Simulation summary

Compound  Space group  Theory  Shear modulus [GPa]  Young's modulus [GPa]
NiCuCd$_2$Zn$_2$  Amm2, orthorhombic  r2SCAN+rVV10  53  139